DFT results

At the BEEF-vdW level, NiRhRuTa in Pmmm shows a mean atomic volume of 14 Å³ per atom.
At the rev-vdW-DF2 level, Au$_{5}$Hf in P$\bar{6}$2m shows a density of electronic states g(E) within roughly 0.2 eV on either side of the Fermi level of 0.536 states/eV per atom.